DFT results

MoTiN in #14 | r²SCAN | computed band gap: 0.0 eV